r2SCAN+rVV10 run on AuGe4Te5 (space group #139) finished: reflectivity (450 nm) = 78 %, reflectivity (550 nm) = 78 %, reflectivity (633 nm) = 80 %, reflectivity (650 nm) = 80 %
r²SCAN run on GaZn4Au (space group #74) finished: reflectivity (450 nm) = 77 %, reflectivity (550 nm) = 76 %, reflectivity (633 nm) = 75 %, reflectivity (650 nm) = 75 %
r²SCAN run on HfTi8 (space group I4/mmm) finished: reflectivity (450 nm) = 49 %, reflectivity (550 nm) = 49 %, reflectivity (633 nm) = 53 %, reflectivity (650 nm) = 54 %
r²SCAN run on AuHoGe (space group #186) finished: reflectivity (450 nm) = 61 %, reflectivity (550 nm) = 61 %, reflectivity (633 nm) = 56 %, reflectivity (650 nm) = 55 %
r²SCAN run on RuFeV4 (space group #123) finished: reflectivity (450 nm) = 60 %, reflectivity (550 nm) = 60 %, reflectivity (633 nm) = 59 %, reflectivity (650 nm) = 59 %
r²SCAN run on Y3Co2Ge7 (space group Cmmm) finished: reflectivity (450 nm) = 53 %, reflectivity (550 nm) = 56 %, reflectivity (633 nm) = 54 %, reflectivity (650 nm) = 54 %
r²SCAN run on Pt2Sr (space group #227) finished: reflectivity (450 nm) = 47 %, reflectivity (550 nm) = 61 %, reflectivity (633 nm) = 64 %, reflectivity (650 nm) = 66 %
r²SCAN run on Ag2Pd3Y (space group #65) finished: reflectivity (450 nm) = 47 %, reflectivity (550 nm) = 46 %, reflectivity (633 nm) = 48 %, reflectivity (650 nm) = 49 %
r²SCAN run on YMgZn (space group P63/mmc) finished: reflectivity (450 nm) = 49 %, reflectivity (550 nm) = 50 %, reflectivity (633 nm) = 49 %, reflectivity (650 nm) = 48 %
r2SCAN+rVV10 run on Bi4Au3CaBa2 (space group #115) finished: reflectivity (450 nm) = 46 %, reflectivity (550 nm) = 43 %, reflectivity (633 nm) = 44 %, reflectivity (650 nm) = 44 %
r²SCAN run on SnMo3N (space group #221) finished: reflectivity (450 nm) = 62 %, reflectivity (550 nm) = 62 %, reflectivity (633 nm) = 67 %, reflectivity (650 nm) = 67 %
r²SCAN run on InPt6Hf (space group #123) finished: reflectivity (450 nm) = 62 %, reflectivity (550 nm) = 57 %, reflectivity (633 nm) = 60 %, reflectivity (650 nm) = 61 %
r²SCAN run on Zn5AuMg6 (space group #10) finished: reflectivity (450 nm) = 74 %, reflectivity (550 nm) = 89 %, reflectivity (633 nm) = 91 %, reflectivity (650 nm) = 91 %
r²SCAN run on BiInPt6 (space group #123) finished: reflectivity (450 nm) = 63 %, reflectivity (550 nm) = 59 %, reflectivity (633 nm) = 63 %, reflectivity (650 nm) = 63 %
r²SCAN run on SnPt4Sr2As3 (space group #115) finished: reflectivity (450 nm) = 36 %, reflectivity (550 nm) = 46 %, reflectivity (633 nm) = 51 %, reflectivity (650 nm) = 53 %
r²SCAN run on SnPdRhSrSb (space group #129) finished: reflectivity (450 nm) = 36 %, reflectivity (550 nm) = 54 %, reflectivity (633 nm) = 58 %, reflectivity (650 nm) = 59 %